Compound	Space group	Method	ΔH_f [eV/atom]
Rb₂H₂S	C2/c	LDA	-0.83